Simulation summary

Ta(110) with 0.8 F per nm² on its terrace, etch step *Ta + *F → TaF(g) (the Ta is an adatom, and takes F from the terrace), 1.23 nm² cell
functional: r2SCAN+rVV10
Ta-F separation at the saddle point (bond formed in the reaction): 2.38 Å
Ta–F distance at the saddle point, shorter of two bonds broken by the reaction: 2.25 Å
Ta–F distance at the saddle point, longer of two bonds broken by the reaction: 2.54 Å
lower bound on the imaginary frequency of the first-order saddle point: 128 cm-1